| compound | case | theory | remark | result |
|---|---|---|---|---|
| amorphous Ga-Zn-O with Ga:Zn = 1:5 | O atom (bonded to 4 Zn; 3.13 Å from the defect) at an O vacancy holding two H (charge 0; as two H on metals; the missing O was bonded to 4 Zn; nearest metals Zn at 2.0 Å, Zn at 2.1 Å, Zn at 2.4 Å, Zn at 2.8 Å and Zn at 2.9 Å) | HSE06 on r²SCAN geometries | such values missed their lab check; a learned potential made the glass; includes a lasting rearrangement of the glass | quadrupole coupling C_Q of ¹⁷O 2.13 MHz |
| a bilayer of H-MoSTe (Te-Mo-S from the bottom) on MoSe2 in AbA CaC stacking | sites lettered from the bottom, anions in capitals, strained to a common lattice | r²SCAN+rVV10 | not checked against measurements | valence band maximum relative to the vacuum above (at Γ) -6.122 eV; share of the valence band maximum on layer 1 from the bottom 2 %; share of the valence band maximum on layer 2 from the bottom 98 %; conduction band minimum relative to the vacuum above (at K) -5.471 eV; share of the conduction band minimum on layer 1 from the bottom 100 %; share of the conduction band minimum on layer 2 from the bottom 0.00 % |
| near-interfacial nitrogen vacancy in the Al2SiO5/GaN(0001) system | 6.2 Å into the GaN from interface 2, the N face, (000-1), of GaN against Al2SiO5, total charge +2, reaction: H in the N vacancy → the vacancy + H on a nearby anion | HSE06 + transition-state theory with a kT/h prefactor | one path at one site in one model; not checked against measurements | log10 of the zero-point-corrected forward rate per second (at 125 °C) -16.5; log10 of the zero-point-corrected forward rate per second (at 400 °C) -4.2 |
| amorphous phase of In-Ga-Zn-O with 2:1:3 cation stoichiometry | O atom (bonded to 2 In and 1 Zn at 1.92 to 2.09 Å), quenched, defect-free, sample ID 3 | r²SCAN with semicore states | such values missed their lab check; a learned potential made the glass | quadrupole coupling C_Q of ¹⁷O 4.96 MHz |